Computed values

Formula & System & Method & IP_HSE06 [eV] & HSE06 electron affinity [eV] \\
\hline
(11$\bar{2}$0) delafossite CuCoO$_{2}$ surface & against: water & HSE06, with the vacuum from r²SCAN & 5.67 & 3.23 \\